First-principles data

r²SCAN+rVV10 with HSE06 band edges predicts that P42/mnm MoO2(101) on F-43m GaP(110) (remark: this method failed a lab check: a barrier's change between two metals on one substrate) has an n-SBH of 1.04 eV and a p-SBH of 1.17 eV.